Calculated properties

Task: estimate the DFT-r2SCAN result for Na4Y3NpS8 (R-3m).
Answer: electrons per atom (filled shells, Y 4d) 1.7, electrons per atom (filled shells, Np 6d) 2.0, electrons per atom (filled shells, Np 5f) 4.2, band centre from the valence band top (filled shells, Np 5f) -0.46 eV, electrons per atom (filled shells, S 3p) 4.9 and band centre from the valence band top (filled shells, S 3p) -3.16 eV

Task: estimate the DFT-r2SCAN result for Cu1 Ge4 La2 Mn3 (P4̄m2).
Answer: electrons per atom (filled shells, La 5d) 2.2, band centre from the Fermi level (filled shells, La 5d) -2.69 eV, electrons per atom (filled shells, La 4f) 0.2, band centre from the Fermi level (filled shells, La 4f) -1.82 eV, electrons per atom (filled shells, Mn 3d) 5.6 and band centre from the Fermi level (filled shells, Mn 3d) -3.22 eV

Task: estimate the r²SCAN+U result for Cu3 Ho1 O8 Pb2 Sr2 (P4/mmm).
Answer: electrons per atom (filled shells, Cu 3d) 9.3, band centre from the valence band top (filled shells, Cu 3d) -3.56 eV, electrons per atom (filled shells, O 2p) 5.1 and band centre from the valence band top (filled shells, O 2p) -2.91 eV

Q: What does DFT-r2SCAN give for Ga2 In1 La8 (Immm)?
A: The electrons per atom (filled shells, In 5p) is 2.1, the band centre from the Fermi level (filled shells, In 5p) is -1.46 eV, the electrons per atom (filled shells, Ga 4s) is 1.2, the band centre from the Fermi level (filled shells, Ga 4s) is -5.91 eV, the electrons per atom (filled shells, Ga 4p) is 2.1 and the band centre from the Fermi level (filled shells, Ga 4p) is -1.44 eV.

Q: What does DFT-r2SCAN give for Cs3 F5 O1 Ti1 (I4mm)?
A: The electrons per atom (filled shells, Cs 5p) is 5.9, the band centre from the valence band top (filled shells, Cs 5p) is -6.02 eV, the electrons per atom (filled shells, Ti 3d) is 1.9, the band centre from the valence band top (filled shells, Ti 3d) is -2.33 eV, the electrons per atom (filled shells, O 2p) is 4.9 and the band centre from the valence band top (filled shells, O 2p) is -0.25 eV.

Task: estimate the r²SCAN+rVV10 result for Tl4ZnBr6 (P4/mnc).
Answer: electrons per atom (filled shells, Tl 6s) 1.9, band centre from the valence band top (filled shells, Tl 6s) -3.54 eV, electrons per atom (filled shells, Tl 6p) 0.9, electrons per atom (filled shells, Zn 3d) 10, band centre from the valence band top (filled shells, Zn 3d) -6.11 eV and electrons per atom (filled shells, Br 4p) 5.4

Task: estimate the r²SCAN+U result for Ba2 Ir3 Ni1 O12 (C2/m).
Answer: electrons per atom (filled shells, Ba 5p) 5.9, band centre from the Fermi level (filled shells, Ba 5p) -12.33 eV, electrons per atom (filled shells, Ni 3d) 8.0, band centre from the Fermi level (filled shells, Ni 3d) -3.84 eV, electrons per atom (filled shells, Ir 5d) 6.2 and band centre from the Fermi level (filled shells, Ir 5d) -4.53 eV

Task: estimate the r²SCAN+U result for As1 Ni1 O6 V1 (P3̄1c).
Answer: electrons per atom (filled shells, Ni 3d) 8.2, band centre from the valence band top (filled shells, Ni 3d) -2.51 eV, electrons per atom (filled shells, V 3d) 2.8, band centre from the valence band top (filled shells, V 3d) -3.61 eV, electrons per atom (filled shells, As 4s) 0.6 and band centre from the valence band top (filled shells, As 4s) -9.31 eV

Q: What does DFT-r2SCAN give for Ga2 Rh1 Ti2 (P4/mbm)?
A: The electrons per atom (filled shells, Ga 4p) is 2.5 and the band centre from the Fermi level (filled shells, Ga 4p) is -3.08 eV.

Q: What does r²SCAN+U give for La2 Mg1 Mo1 O6 (P2₁/c)?
A: The electrons per atom (filled shells, O 2p) is 4.9 and the band centre from the valence band top (filled shells, O 2p) is -3.47 eV.

Q: What does DFT-r2SCAN give for Ca2 P1 Pt6 (C2/m)?
A: The electrons per atom (filled shells, Pt 5d) is 9.1, the band centre from the Fermi level (filled shells, Pt 5d) is -3.33 eV, the electrons per atom (filled shells, P 3p) is 3.5 and the band centre from the Fermi level (filled shells, P 3p) is -5.92 eV.

Task: estimate the DFT-r2SCAN result for Al2 B2 Sc3 (Cmmm).
Answer: electrons per atom (filled shells, Sc 3d) 1.9, band centre from the Fermi level (filled shells, Sc 3d) -1.97 eV, electrons per atom (filled shells, Al 3p) 2.3, band centre from the Fermi level (filled shells, Al 3p) -2.58 eV, electrons per atom (filled shells, B 2p) 2.6 and band centre from the Fermi level (filled shells, B 2p) -3.37 eV